Calculated properties

SiN$_{2}$S$_{2}$O$_{8}$F$_{6}$ in C2/m, monoclinic by BSE on r²SCAN => nitrogen K-edge XANES linear dichroic signal 25.35 Mb, BSE depth of the lowest-energy N K-edge XAS peak below the CBM 6.6 eV
NF$_{3}$ in Pnma, orthorhombic by BSE on r²SCAN => nitrogen K-edge XANES linear dichroic signal 20.01 Mb, BSE depth of the lowest-energy N K-edge XAS peak below the CBM 9.8 eV
Sc$_{3}$MgNOF$_{12}$ in R3m, rhombohedral by BSE on r²SCAN => nitrogen K-edge XANES linear dichroic signal 26.40 Mb, BSE depth of the lowest-energy N K-edge XAS peak below the CBM 9.6 eV
NO$_{3}$CBF$_{4}$ in Cm, monoclinic by BSE on r²SCAN => nitrogen K-edge XANES linear dichroic signal 25.95 Mb, BSE depth of the lowest-energy N K-edge XAS peak below the CBM 8.5 eV
Zn2NOF5 in P31m by BSE on r²SCAN => nitrogen K-edge XANES linear dichroic signal 25.52 Mb, BSE depth of the lowest-energy N K-edge XAS peak below the CBM 7.2 eV
Ga$_{3}$N$_{2}$O$_{2}$F$_{11}$ in C2/m, monoclinic by BSE on r²SCAN => nitrogen K-edge XANES linear dichroic signal 25.86 Mb, BSE depth of the lowest-energy N K-edge XAS peak below the CBM 8.2 eV